Calculated properties

optB88-vdW on rev-vdW-DF2 geometries run on (111) face of bare rhodium, ordered monolayer of the carboxylic acid C5H10O2 (R-COOH → RCOO* + ½ H2, R = butyl), 5.36 molecules per nm², 1 per cell (remark: this kind of calculation missed its lab check; such changes were mostly too negative; noisy by about 0.05 eV) finished: change in work function after coating (Δφ) = -1.68 eV
r2SCAN+rVV10 on rev-vdW-DF2 geometries run on (110) face of bare tantalum, ordered monolayer of the phosphonic acid C11H23O3P (R-PO(OH)2 → RPO3H* + ½ H2, R = undec-10-enyl), 3.72 molecules per nm², 2 per cell (remark: this kind of calculation missed its lab check; such changes were mostly too negative) finished: change in work function after coating (Δφ) = -2.28 eV
optB88-vdW on rev-vdW-DF2 geometries run on bare Ti(0001), ordered monolayer of the amine C12H27N (R-NH2 → RNH2*, R = dodecyl), 5.39 molecules per nm², 2 per cell (remark: this kind of calculation missed its lab check; r2SCAN+rVV10's magnetism here may be an artefact; such changes were mostly too negative; noisy by about 0.05 eV; without spin, though the layer may be magnetic; its size may be too small, as electrons may leak into the layer) finished: change in work function after coating (Δφ) = -2.91 eV
optB88-vdW on rev-vdW-DF2 geometries run on α-quartz SiO2(0001) slab with a geminal hydroxyl coverage of 9.7 OH/nm², ordered monolayer of the aminosilane C11H19NSi (O-H* + R-SiMe2(NMe2) → O-SiMe2R* + HNMe2, R = benzyl), 3.25 molecules per nm², 2 per cell (remark: this kind of calculation missed its lab check; such changes were mostly too negative) finished: work function shift ΔΦ on coating (vacuum-level step, excluding band bending) = -1.10 eV
BEEF-vdW on rev-vdW-DF2 geometries run on (111) face of bare platinum, ordered monolayer of the sulfonic acid C6H6O3S (R-SO3H → RSO3* + ½ H2, R = phenyl), 3.75 molecules per nm², 1 per cell (remark: this kind of calculation missed its lab check; such changes were mostly too negative; includes a rearrangement of the surface) finished: change in work function after coating (Δφ) = -2.51 eV
r2SCAN+rVV10 on rev-vdW-DF2 geometries run on uncoated RuAl(110) substrate, ordered monolayer of the phosphonic acid C12H11O3P (R-PO(OH)2 → RPO3H* + ½ H2, R = biphenyl-4-yl), 3.19 molecules per nm², 2 per cell (remark: this kind of calculation missed its lab check; r2SCAN+rVV10's magnetism here may be an artefact; such changes were mostly too negative) finished: change in work function after coating (Δφ) = -1.75 eV
r2SCAN+rVV10 on rev-vdW-DF2 geometries run on (111) face of bare aluminum, ordered monolayer of the phosphonic acid C6H7O3P (R-PO(OH)2 → RPO3* + H2, R = phenyl), 4.84 molecules per nm², 2 per cell (remark: this kind of calculation missed its lab check; such changes were mostly too negative; a thicker slab binds a little more weakly; the molecules pull a cation off the surface, and may etch it) finished: change in work function after coating (Δφ) = -1.88 eV
rev-vdW-DF2 run on (111) face of bare iridium, ordered monolayer of the phosphonic acid C6H7O3P (R-PO(OH)2 → RPO3* + H2, R = phenyl), 3.93 molecules per nm², 2 per cell (remark: this kind of calculation missed its lab check; such changes were mostly too negative) finished: change in work function after coating (Δφ) = -1.90 eV
optB88-vdW on rev-vdW-DF2 geometries run on uncoated NiAl(110) substrate, ordered monolayer of the thiol C11H25NS (R-SH → RS* + ½ H2, R = 11-aminoundecyl), 3.46 molecules per nm², 2 per cell (remark: this kind of calculation missed its lab check; such changes were mostly too negative; noisy by about 0.05 eV) finished: change in work function after coating (Δφ) = -1.79 eV
BEEF-vdW on rev-vdW-DF2 geometries run on bare GaN(10-10), ordered monolayer of the carboxylic acid C9H18O2 (R-COOH → RCOO* + H*, R = octyl, H* on a surface anion), 3.04 molecules per nm², 1 per cell (remark: this kind of calculation missed its lab check; such changes were mostly too negative) finished: work function shift ΔΦ on coating (vacuum-level step, excluding band bending) = -1.17 eV
optB88-vdW on rev-vdW-DF2 geometries run on (0001) face of bare ruthenium, ordered monolayer of the amine C18H39N (R-NH2 → RNH2*, R = octadecyl), 5.29 molecules per nm², 1 per cell (remark: this kind of calculation missed its lab check; such changes were mostly too negative; noisy by about 0.05 eV) finished: change in work function after coating (Δφ) = -3.17 eV
rev-vdW-DF2 run on bare m-ZrO2(001) surface, ordered monolayer of the amine C18H39N (R-NH2 → RNH2*, R = octadecyl), 3.73 molecules per nm², 1 per cell (remark: this kind of calculation missed its lab check; such changes were mostly too negative; the surface may rebuild to a lower form) finished: work function shift ΔΦ on coating (vacuum-level step, excluding band bending) = -2.30 eV
r2SCAN+rVV10 on rev-vdW-DF2 geometries run on bare tetragonal SrTiO3(001), SrO-ended, ordered monolayer of the carboxylic acid C19H38O2 (R-COOH → RCOO* + H*, R = octadecyl, H* on a surface anion), 4.95 molecules per nm², 3 per cell (remark: this kind of calculation missed its lab check; such changes were mostly too negative) finished: work function shift ΔΦ on coating (vacuum-level step, excluding band bending) = 2.20 eV
r2SCAN+rVV10 on rev-vdW-DF2 geometries run on bare Nb(110), ordered monolayer of the thiol C12H26S (R-SH → RS* + ½ H2, R = dodecyl), 5.21 molecules per nm², 2 per cell (remark: this kind of calculation missed its lab check; such changes were mostly too negative) finished: change in work function after coating (Δφ) = -2.46 eV
BEEF-vdW on rev-vdW-DF2 geometries run on diamond(111):H at full coverage (one H per topmost C atom), ordered monolayer of the alkyne C6H10 (C-H* + R-C≡CH → C-CH=CHR*, R = butyl), 3.65 molecules per nm², 1 per cell (remark: this kind of calculation missed its lab check; such changes were mostly too negative) finished: work function shift ΔΦ on coating (vacuum-level step, excluding band bending) = -0.44 eV
rev-vdW-DF2 run on hexagonal 4H-SiC(0001) with one OH per top-layer Si, ordered monolayer of the aminosilane C15H33NSi (O-H* + R-SiMe2(NMe2) → O-SiMe2R* + HNMe2, R = undec-10-enyl), 3.05 molecules per nm², 1 per cell (remark: this kind of calculation missed its lab check; on the hexagonally stacked one of this polytype's two terraces; such changes were mostly too negative; the uncoated slab has two close forms, which differ in work function; the reference surface relaxed to a lower form) finished: work function shift ΔΦ on coating (vacuum-level step, excluding band bending) = 0.00 eV
rev-vdW-DF2 run on uncoated MgO(100) substrate, ordered monolayer of the carboxylic acid C13H26O2 (R-COOH → RCOO* + H*, R = dodecyl, H* on a surface anion), 3.79 molecules per nm², 1 per cell (remark: this kind of calculation missed its lab check; such changes were mostly too negative) finished: work function shift ΔΦ on coating (vacuum-level step, excluding band bending) = 0.84 eV
r2SCAN+rVV10 on rev-vdW-DF2 geometries run on (0001) face of bare rhenium, ordered monolayer of the thiol C12H26S (R-SH → RS* + ½ H2, R = dodecyl), 4.36 molecules per nm², 2 per cell (remark: this kind of calculation missed its lab check; such changes were mostly too negative) finished: change in work function after coating (Δφ) = -1.71 eV
rev-vdW-DF2 run on clean wurtzite ZnO(10-10), ordered monolayer of the amine C8H19N (R-NH2 → RNH2*, R = octyl), 3.98 molecules per nm², 2 per cell (remark: this kind of calculation missed its lab check; such changes were mostly too negative) finished: work function shift ΔΦ on coating (vacuum-level step, excluding band bending) = -2.47 eV
rev-vdW-DF2 run on bare TiN(100), ordered monolayer of the phosphonic acid C11H25O4P (R-PO(OH)2 → RPO3H* + ½ H2, R = 11-hydroxyundecyl), 3.74 molecules per nm², 1 per cell (remark: this kind of calculation missed its lab check; such changes were mostly too negative) finished: change in work function after coating (Δφ) = 1.04 eV
BEEF-vdW on rev-vdW-DF2 geometries run on (0001) face of bare cobalt, ordered monolayer of the carboxylic acid C12H25NO2 (R-COOH → RCOO* + ½ H2, R = 11-aminoundecyl), 4.76 molecules per nm², 1 per cell (remark: this kind of calculation missed its lab check; such changes were mostly too negative) finished: change in work function after coating (Δφ) = -2.25 eV
rev-vdW-DF2 run on (100) face of bare copper, ordered monolayer of the amine C10H6F17N (R-NH2 → RNH2*, R = 1H,1H,2H,2H-perfluorodecyl), 2.63 molecules per nm², 1 per cell (remark: this kind of calculation missed its lab check; such changes were mostly too negative) finished: change in work function after coating (Δφ) = -0.98 eV
BEEF-vdW on rev-vdW-DF2 geometries run on (111) face of bare gold, ordered monolayer of the thiol C6H5F9S (R-SH → RS* + ½ H2, R = 1H,1H,2H,2H-perfluorohexyl), 2.75 molecules per nm², 1 per cell (remark: this kind of calculation missed its lab check; without the metal adatoms that real thiolates bind; such changes were mostly too negative; without the herringbone reconstruction) finished: change in work function after coating (Δφ) = -0.13 eV
BEEF-vdW on rev-vdW-DF2 geometries run on bare rutile TiO2(110), ordered monolayer of the phosphonic acid C11H26NO3P (R-PO(OH)2 → RPO3H* + H*, R = 11-aminoundecyl, H* on a surface anion), 2.61 molecules per nm², 1 per cell (remark: this kind of calculation missed its lab check; sensitive to the slab's thickness; such changes were mostly too negative) finished: work function shift ΔΦ on coating (vacuum-level step, excluding band bending) = -1.24 eV